DFT results

We ran PBE on Ta5Nb5Si6 [I-4] (+2.4% biaxial strain in the (001) plane) and found that its density of states N(E) averaged over approximately EF ± 0.4 eV is 0.421 states/eV per atom, its E(ε) − E(0) is 21.74 meV atom⁻¹ and its mean in-plane stress σ∥ (positive = tensile) is 8.861 GPa.
We ran PBE on LiAg2Al [P4/mmm] (P4/mmm ordering, 67% unlike pairs) (remark: doubtful) and found that its density of states N(E) averaged over approximately EF ± 0.4 eV is 0.245 states/eV per atom and its ΔE vs. Fm-3m order is 15.58 meV atom⁻¹.
When VHfSSe3 [P3m1] (collinear AFM, moments changing sign from one (10-10) plane to the next) is calculated with r²SCAN, the density of states N(E) averaged over approximately EF ± 0.4 eV is 0.367 states/eV per atom and the highest spin magnetic moment among all atomic sites is 1.257 Bohr magnetons.
We ran PBE on NiAs-type chromium monotelluride (collinear AFM, moments changing sign from one (10-10) plane to the next) and found that its density of states N(E) averaged over approximately EF ± 0.4 eV is 0.681 states/eV per atom, its highest spin magnetic moment among all atomic sites is 3.431 Bohr magnetons and its total energy with respect to the ferromagnetically initialized calculation is 90.67 meV per Cr atom. As measured, CrTe (NiAs type, P63/mmc) has an ordered moment of 2.45 μB (for Cr).
We ran PBE on HfMoSi4 [Cmme] (with the lattice vectors of WMoSi4) (remark: doubtful) and found that its density of states N(E) averaged over approximately EF ± 0.4 eV is 0.299 states/eV per atom.
We ran PBE on HfRu2IrO8 [C2/m] (under uniaxial strain of -1.2% in the [100] direction) and found that its density of states N(E) averaged over approximately EF ± 0.4 eV is 0.643 states/eV per atom, its E(ε) − E(0) is 0.585 meV atom⁻¹ and its uniaxial stress σ (positive in tension) is -1.277 GPa.
When Li2La2Zr3Se10 [I4/mmm] (under 4 GPa pressure) is calculated with PBEsol (remark: doubtful), the density of states N(E) averaged over approximately EF ± 0.4 eV is 0.098 states/eV per atom.
When ordered AgIn0.5Ga0.5Te2 [Ama2] (ε_biax = +2% in the (001) plane) is calculated with PBE, the density of states N(E) averaged over approximately EF ± 0.4 eV is 0.209 states/eV per atom, the E(ε) − E(0) is 2.888 meV atom⁻¹ and the mean in-plane stress σ∥ (positive = tensile) is 0.672 GPa.
We ran PW91 on Mg4As2S [P-6m2] (P-6m2 ordering, 50% unlike pairs) and found that its density of states N(E) averaged over approximately EF ± 0.4 eV is 0.230 states/eV per atom and its energy relative to the P-6m2 ordering with 100% unlike pairs is 105.7 meV atom⁻¹.
When InCuO [C2/c] (under 10 GPa pressure) is calculated with r²SCAN (remark: doubtful: the average over energy may be far from the value at the Fermi level itself, and can even change the other way), the density of states N(E) averaged over approximately EF ± 0.4 eV is 0.169 states/eV per atom.
When eta′-Cu6Sn5 (ε_biax = +1.5% in the (001) plane) is calculated with LDA, the density of states N(E) averaged over approximately EF ± 0.4 eV is 0.324 states/eV per atom, the E(ε) − E(0) is 4.277 meV atom⁻¹ and the mean in-plane stress σ∥ (positive = tensile) is 2.645 GPa.
We ran PBE on TiNb3Al2C2 [P-3m1] and found that its density of states N(E) averaged over approximately EF ± 0.4 eV is 0.377 states/eV per atom.